Computed values

NaNbN2 in R-3m by DFT-LDA => theoretical direct gap E_g,dir 1.315 eV